Computed values

DFT (r2SCAN) predicts that a neutral W vacancy (site 1 of 3) in TaW7 in P-4m2 (32-atom cell) has a mean outward displacement of first-shell atoms from the defect site of -0.022 Å and a maximum host-atom displacement Δr_max of 0.120 Å. DFT (r2SCAN) predicts that a neutral Ag-on-Mg antisite defect (AgMg) in MgAgZn2 in #119 (32-atom cell) has a mean outward displacement of first-shell atoms from the defect site of -0.015 Å and a maximum host-atom displacement Δr_max of 0.069 Å. DFT (r2SCAN) gives a neutral Zn monovacancy (VZn) in ordered Mg0.5Zn0.5Se0.5Te0.5 in #160 (28-atom cell) a mean outward displacement of first-shell atoms from the defect site of 0.025 Å and a maximum host-atom displacement Δr_max of 0.325 Å. DFT (r2SCAN) gives a neutral Zr vacancy in HfZr2Zn3 in P4/mmm (24-atom cell) a mean outward displacement of first-shell atoms from the defect site of -0.178 Å and a maximum host-atom displacement Δr_max of 0.180 Å. DFT (r2SCAN) predicts that a neutral Ti monovacancy (VTi) (site 4 of 4) in Ti3Ru2 in #123 (40-atom cell) has a mean outward displacement of first-shell atoms from the defect site of 0.015 Å and a maximum host-atom displacement Δr_max of 0.104 Å. DFT (r2SCAN) gives a neutral Zr monovacancy (VZr) in ZrTi3N in #221 (35-atom cell) a mean outward displacement of first-shell atoms from the defect site of 0.004 Å and a maximum host-atom displacement Δr_max of 0.057 Å. DFT (r2SCAN) predicts that a neutral O monovacancy (VO) (site 4 of 6) in CaCO3-IIIb in #2 (40-atom cell) has a mean outward displacement of first-shell atoms from the defect site of -0.227 Å and a maximum host-atom displacement Δr_max of 0.229 Å. DFT (r2SCAN) gives a neutral W-on-Rh antisite defect (WRh) in W3RhB3 in #63 (42-atom cell) a mean outward displacement of first-shell atoms from the defect site of 0.056 Å and a maximum host-atom displacement Δr_max of 0.170 Å.